Computed values

free-standing (110) slab of monoclinic (P21/c) Hf₀.₅Zr₀.₅O₂ with 8 cation layers, ordering: alternating Hf/Zr planes, added O (as peroxide): 1 per face per cell, cell area: 38 Å² by r2SCAN+rVV10 (remark: not checked against measurements) → CN_eff (cation layer 7 from the higher-E_vac side) 6.9, CN_eff (cation layer 8 from the higher-E_vac side) 5.7